Task: estimate the rev-vdW-DF2 result for solid Ga(CNtBu)(tBu)3 (molecular solid, P21/c, 8 f.u. per primitive cell).
Answer: mean Ga-C bond length 2.068 Å, shortest intermolecular H-H contact 2.18 Å, shortest intermolecular C-H contact 2.84 Å and shortest intermolecular C-C contact 3.69 Å